Ni2B (I4/mcm), Ga substituting for B, 1 in 8
functional: r2SCAN
DOS within ~0.4 eV of E_F: 0.655 states/eV per atom

γ-Nb₄N₃, Mg dopant on a Nb site (5-fold site), 25% Mg substitution
functional: HSE06
DOS within ~0.4 eV of E_F: 0.194 states/eV per atom

TiV₂ (Fd-3m, cubic), neutral vanadium vacancy, 24-atom simulation cell
functional: r2SCAN+rVV10
DOS within ~0.4 eV of E_F: 1.510 states/eV per atom

TiPd₇Cu₄ (P-3m1, trigonal)
functional: HSE06
DOS within ~0.4 eV of E_F: 0.355 states/eV per atom

MnFePt₄Ga₂ (P4/mmm, tetragonal)
functional: N12
DOS within ~0.4 eV of E_F: 0.649 states/eV per atom
spin polarization near E_F: -55.03 %
largest atomic spin magnetic moment: 3.549 Bohr magnetons

Si5CGe4 (P1), Sb substituting for Ge (site 4 of 4), 1 in 12
functional: GFN1-xTB (tight binding)
DOS within ~0.4 eV of E_F: 0.195 states/eV per atom

rutile VO2 (P42/mnm)
functional: r2SCAN
DOS within ~0.4 eV of E_F: 0.448 states/eV per atom
spin polarization near E_F: 99.24 %
largest atomic spin magnetic moment: 1.108 Bohr magnetons

Au₈In₃ (C2/m, monoclinic)
functional: r2SCAN-L
DOS within ~0.4 eV of E_F: 0.274 states/eV per atom

Sc₃IrGa₅ (P31m, trigonal), neutral Ga vacancy (12-fold site), 27-atom simulation cell
functional: TM
DOS within ~0.4 eV of E_F: 0.452 states/eV per atom

PdAgF4 (P21/c)
functional: r2SCAN
remark: doubtful: a missing or small moment may come from starting with too little spin, or none
DOS within ~0.4 eV of E_F: 0.351 states/eV per atom

PtV₂Te₆, neutral Te vacancy (next to 1 Pt and 2 V) in a sheet, 27-atom simulation cell
functional: r2SCAN+D3(BJ)
DOS within ~0.4 eV of E_F: 0.403 states/eV per atom
spin polarization near E_F: 51.56 %
largest atomic spin magnetic moment: 1.896 Bohr magnetons

CaPtGe (P2₁/c, monoclinic)
functional: HSE06
DOS within ~0.4 eV of E_F: 0.199 states/eV per atom

Co₃Sn₂ (R-3m, rhombohedral), neutral Sn vacancy (6-fold site), 30-atom simulation cell
functional: r2SCAN+rVV10
DOS within ~0.4 eV of E_F: 0.639 states/eV per atom
spin polarization near E_F: -34.81 %
net spin magnetic moment per cell: 27.04 Bohr magnetons
largest atomic spin magnetic moment: 1.625 Bohr magnetons

WRu₂Ni₂ (Fmm2, orthorhombic)
functional: PBEsol
DOS within ~0.4 eV of E_F: 1.223 states/eV per atom
arithmetic mean of the Voigt and Reuss shear moduli: 115.4 GPa
Young's modulus (Voigt–Reuss–Hill average): 305.2 GPa
Poisson's ratio ν_H in the Hill approximation: 0.322
isotropic aggregate V_P: 5.778 km/s
polycrystalline transverse sound velocity: 2.960 km/s

marcasite-type ruthenium dinitride, C dopant on a N site, 6.25% C substitution
functional: HSE06
remark: doubtful: this method may have relaxed the cell to another structure than the given one
DOS within ~0.4 eV of E_F: 0.192 states/eV per atom

Ba₂CaPd₃Bi₄ (P-4m2, tetragonal)
functional: r2SCAN
DOS within ~0.4 eV of E_F: 0.454 states/eV per atom

Hf₄S₃Se₃Te₂ (Cm, monoclinic), As dopant on a Se site (site 2 of 3), substitution level 1/6
functional: HSE06+D3(BJ)
DOS within ~0.4 eV of E_F: 0.107 states/eV per atom

Nb₂W₂Ge₃Si₅ (Pmm2, orthorhombic), Bi dopant on a Ge site (site 2 of 3), substitution level 1/6
functional: rSCAN
DOS within ~0.4 eV of E_F: 0.266 states/eV per atom

RuB2 (Pmmn), Sb substituting for Ru, 12.5% Sb
functional: rSCAN
DOS within ~0.4 eV of E_F: 0.299 states/eV per atom

Ti2CrRh (P4/mmm), neutral Ti-on-Rh antisite, 32-atom cell
functional: WC
DOS within ~0.4 eV of E_F: 0.930 states/eV per atom

Ti4SnTe8 (I-4m2)
functional: r2SCAN
DOS within ~0.4 eV of E_F: 0.546 states/eV per atom
spin polarization near E_F: 79.13 %
largest atomic spin magnetic moment: 0.865 Bohr magnetons

Sr₆AgIn (C2/m, monoclinic), neutral Ag vacancy, 32-atom simulation cell
functional: HISS
DOS within ~0.4 eV of E_F: 0.808 states/eV per atom

WNi6Ga (P4/mmm)
functional: HSE06
DOS within ~0.4 eV of E_F: 0.528 states/eV per atom

Lu4B3C4 (P2/m)
functional: OFR2
DOS within ~0.4 eV of E_F: 0.214 states/eV per atom

NiAs-type titanium monoselenide (P6₃/mmc, hexagonal), Pd dopant on a Ti site, substitution level 1/18
functional: HSE06
DOS within ~0.4 eV of E_F: 0.477 states/eV per atom

SrAgCu₂Sb₂ (P-3m1, trigonal), Ga dopant on a Sb site, substitution level 1/8
functional: vdW-DF2
DOS within ~0.4 eV of E_F: 0.372 states/eV per atom

La₂Ni₄GaSi₃ (P-4m2, tetragonal)
functional: HSE12s
DOS within ~0.4 eV of E_F: 0.519 states/eV per atom

PdGeSe4 (P-1)
functional: rev-vdW-DF2
DOS within ~0.4 eV of E_F: 0.366 states/eV per atom

L12-ordered CoPt₃, Bi dopant on a Pt site, substitution level 1/24
functional: PBEsol
DOS within ~0.4 eV of E_F: 1.298 states/eV per atom
spin polarization near E_F: -48.01 %
net spin magnetic moment per cell: 21.6 Bohr magnetons
largest atomic spin magnetic moment: 1.927 Bohr magnetons

Y2PdAu3Al4 (P-4m2), Pt substituting for Pd, 1 in 4
functional: PBEsol
DOS within ~0.4 eV of E_F: 0.481 states/eV per atom

MgLaRu₂Ge₂ (P4mm, tetragonal), Cu dopant on a Ru site, substitution level 1/8
functional: HSEsol
DOS within ~0.4 eV of E_F: 0.400 states/eV per atom

PuPt₂Si₂ (P4/nmm, tetragonal), Ga dopant on a Si site (4-fold site), 25% Ga substitution
functional: HSE12s
remark: not the ground state
DOS within ~0.4 eV of E_F: 0.415 states/eV per atom
spin polarization near E_F: 2.40 %
net spin magnetic moment per cell: 10.52 Bohr magnetons
largest atomic spin magnetic moment: 4.921 Bohr magnetons